Task: estimate the r2SCAN ΔSCF on r2SCAN+rVV10 geometries result for a surface Ta atom (bonded to 5 N, and to O of the adsorbate; 0.6 Å below the adsorbate-free surface's top heavy atom; one of 2 alike) beside intact adsorbed HCOOH on adsorbate-free cubic-phase TaN(100) with structural distortion (coverage 0.65 per nm²) (remark: its lab check passed, but had no case like this; the thin slab distorts; the surface is metastable, as it has a lower form; the slab is probably too thin, so it may be 0.4 eV off; at best metastable, as a reacted form is lower).
Answer: core-level Ta 4f7/2 binding-energy shift (relative to the substrate's own line) -0.15 eV, initial-state part of the Ta 4f7/2 shift (relative to the substrate's own line) -0.27 eV and final-state (screening) part of the Ta 4f7/2 shift (relative to the substrate's own line) 0.12 eV

Task: estimate the r2SCAN ΔSCF on r2SCAN+rVV10 geometries result for a Ta atom (in C10H31N5Ta; bonded to 5 N, and to O of the surface) of reacted Ta(NMe2)5 (turned into C10H31N5Ta (with H from the slab, on O)) on (101)-oriented α-cristobalite SiO2 with a single-silanol surface concentration of 4.9 × 10¹⁴ cm⁻² (coverage 0.61 per nm²) (remark: not checked against measurements; other products may be lower; less sure for a transition metal in a compound).
Answer: core-level Ta 4f7/2 binding-energy shift (relative to Ta bonded to 5 N in gaseous Ta(NMe2)5) 1.03 eV, initial-state part of the Ta 4f7/2 shift (relative to Ta bonded to 5 N in gaseous Ta(NMe2)5) 1.65 eV and final-state (screening) part of the Ta 4f7/2 shift (relative to Ta bonded to 5 N in gaseous Ta(NMe2)5) -0.62 eV

Task: estimate the r2SCAN ΔSCF on r2SCAN+rVV10 geometries result for a Ta atom (bonded to 5 N, and to O of the surface) of intact adsorbed Ta(NMe2)5 on amorphous InGaZnO4 with 6.9 OH per nm² (coverage 0.86 per nm²) (remark: not checked against measurements; one small patch, and a learned potential made the glass; the surface is metastable, as it has a lower form; at best metastable, as a reacted form is lower; less sure for a transition metal in a compound).
Answer: core-level Ta 4f7/2 binding-energy shift (relative to Ta bonded to 5 N in gaseous Ta(NMe2)5) 0.17 eV, initial-state part of the Ta 4f7/2 shift (relative to Ta bonded to 5 N in gaseous Ta(NMe2)5) 1.04 eV and final-state (screening) part of the Ta 4f7/2 shift (relative to Ta bonded to 5 N in gaseous Ta(NMe2)5) -0.87 eV

Q: What does r2SCAN ΔSCF on r2SCAN+rVV10 geometries give for a Ta atom (bonded to 5 Cl, and to 3 O of the surface) of intact adsorbed TaCl5 on clean (0001)-oriented α-Al2O3 surface (coverage 0.73 per nm²) (remark: not checked against measurements; less sure, as electrons probably drifted into a level that the hole pulls down; less sure for a transition metal in a compound)?
A: The core-level Ta 4f7/2 binding-energy shift (relative to Ta bonded to 5 Cl in gaseous TaCl5) is -1.43 eV and the final-state (screening) part of the Ta 4f7/2 shift (relative to Ta bonded to 5 Cl in gaseous TaCl5) is -1.41 eV.

Q: What does PBEsol ΔSCF on r2SCAN+rVV10 geometries give for a Ta atom (in Cl4Ta; bonded to 4 Cl, and to 2 Ru of the surface) of the adsorbed product of the step TaCl5 → TaCl4* + Cl* on bare Ru(0001) (coverage 0.99 per nm²) (remark: not checked against measurements; the product may have lower forms; less sure for a transition metal in a compound)?
A: The core-level Ta 4f7/2 binding-energy shift (relative to Ta bonded to 5 Cl in gaseous TaCl5, after adding the adsorbate-free surface's work function) is -4.20 eV.

Q: What does r2SCAN ΔSCF on r2SCAN+rVV10 geometries give for a Ta atom (bonded to 5 N, and to O of the surface) of intact adsorbed Ta(NMe2)5 on hydroxyl-covered monoclinic HfO2(-111) with OH densities of 2.3 nm⁻² (terminal) and 2.3 nm⁻² (bridging) (coverage 0.76 per nm²) (remark: not checked against measurements; at best metastable, as a reacted form is lower; less sure for a transition metal in a compound)?
A: The core-level Ta 4f7/2 binding-energy shift (relative to Ta bonded to 5 N in gaseous Ta(NMe2)5) is -0.20 eV, the initial-state part of the Ta 4f7/2 shift (relative to Ta bonded to 5 N in gaseous Ta(NMe2)5) is 0.75 eV and the final-state (screening) part of the Ta 4f7/2 shift (relative to Ta bonded to 5 N in gaseous Ta(NMe2)5) is -0.95 eV.